Task: estimate the hybrid DFT (HSE06) result for the (110) facet of Fe4PtNi intermetallic [Pmmm] (slab thickness = 6.2 Å).
Answer: calculated band gap 0.0 eV

Q: What does hybrid DFT (HSE06) give for a Se(111) slab [Pm-3m] (slab thickness = 12.9 Å)?
A: The calculated band gap is 0.0 eV.
Experimentally, bulk Se (P3121) has a band gap of 1.8 eV (298 K).

Task: estimate the N12-SX result for CeSi2 [I41/amd].
Answer: calculated band gap 0.0 eV
Experimentally, CeSi2 (I41/amd) has a band gap of 0 eV (ThSi2 type, a metal, no gap).

Q: What does mBEEF give for the (110) facet of MoCoGa intermetallic [F-43m] (slab thickness = 11.8 Å)?
A: The calculated band gap is 0.0 eV.

Task: estimate the GW (G₀W₀@HSE06) result for Bi4Se3O4 [Amm2].
Answer: calculated band gap 1.4 eV

Q: What does hybrid DFT (HSE06) give for a Rb2MgCl2Br2(100) slab [I4/mmm] (slab thickness = 10.0 Å)?
A: The calculated band gap is 5.0 eV.

Task: estimate the DFT (r2SCAN) result for a D4-ordered AgSbTe2(110) slab (slab thickness = 15.0 Å).
Answer: calculated band gap 0.0 eV
As measured, bulk AgSbTe2 (rocksalt, Fm-3m) has a band gap of 0.01 eV.

Task: estimate the HSEsol result for the (110) facet of Ir3Ni intermetallic [Pmmm] (slab thickness = 6.5 Å).
Answer: calculated band gap 0.0 eV

Q: What does hybrid DFT (HSE06) give for a (010) film of Mg3Ga2Al (about 7 Å thick ({001} on the underlying tetragonal axes), with In for the outermost Mg)?
A: The calculated band gap is 0.0 eV.

Task: estimate the DFT (PBEsol) result for Co2NiPtCu6 intermetallic [Pm].
Answer: calculated band gap 0.0 eV

Task: estimate the r2SCAN+rVV10 result for a sheet of ordered MoSSe0.5Te0.5 [C2/m] (1 layer thick).
Answer: calculated band gap 1.5 eV

Task: estimate the hybrid DFT (HSE06) result for the (100) facet of Fe8Pt intermetallic [I4/mmm] (slab thickness = 8.6 Å).
Answer: calculated band gap 0.0 eV

Q: What does BLYP give for the (100) surface of Ni2SeTe2 [P-1] (10.9 Å film)?
A: The calculated band gap is 0.0 eV.

Q: What does HISS give for Ti4MoIr5 intermetallic [P4/mmm]?
A: The calculated band gap is 0.0 eV.

Q: What does DD-r2SCANH give for BaTiSn2O6 (barium titanium tin oxide) [P4mm]?
A: The calculated band gap is 2.8 eV.

Q: What does hybrid DFT (HSE06) give for the (11-20) surface of In3GaPAs3 [P3m1] (4.2 Å film)?
A: The calculated band gap is 2.5 eV.

Task: estimate the hybrid DFT (HSE06) result for the (100) facet of RaBe2P2 (radium beryllium phosphide) [I4/mmm] (slab thickness = 7.5 Å).
Answer: calculated band gap 0.8 eV

Task: estimate the DFT-LDA result for ordered Sb2SSe0.5Te1.5 [Cm].
Answer: calculated band gap 0.5 eV

Q: What does DFT-LDA give for the (110) surface of Zr8C3N2 [C2/m] (16.7 Å film)?
A: The calculated band gap is 0.0 eV.

Q: What does hybrid DFT (HSE06) give for the (100) facet of SrMnSi (strontium manganese silicide) [P4/nmm] (slab thickness = 5.9 Å)?
A: The calculated band gap is 0.0 eV.

Q: What does PBE0 give for ordered K0.5Li0.5AgI2 [I222]?
A: The calculated band gap is 3.3 eV.

Task: estimate the hybrid DFT (HSE06) result for the (110) facet of RbScO2 (rubidium scandium oxide) [I-42d] (slab thickness = 10.5 Å).
Answer: calculated band gap 3.9 eV

Task: estimate the hybrid DFT (HSE06) result for SrCuBi [P63/mmc].
Answer: calculated band gap 0.2 eV

Q: What does HSE12s give for the (11-20) facet of NbAuAl intermetallic [P-6m2] (slab thickness = 13.1 Å)?
A: The calculated band gap is 0.0 eV.